FrLuS2, (11-20) film, about 8 Å thick (on the ordered crystal's own axes), with K for the outermost Fr by HSE -> computed band gap 3.17 eV
Ni2ZnSn2Pb2 (Cm) by GGA-PBEsol -> computed band gap 0.00 eV
CoRuAg3Cu3 (P2/m) by HSE -> computed band gap 0.00 eV
MoRuAl (I4mm), (110) surface, t_film = 8.3 Å by HSE -> computed band gap 0.00 eV
zirconium ditelluride (ZrTe2) (C2/m), (010) surface, t_film = 3.9 Å by vdW-DF3-opt1 -> computed band gap 0.40 eV
Ag2SiTe3 (Cmc21) by HSE -> computed band gap 1.32 eV
BaMg2S3 (Immm), (010) surface, t_film = 5.2 Å by GAM -> computed band gap 3.10 eV
Sr2CN2F2 (P-3m1), (11-20) surface, t_film = 6.0 Å by DFT-LDA -> computed band gap 2.58 eV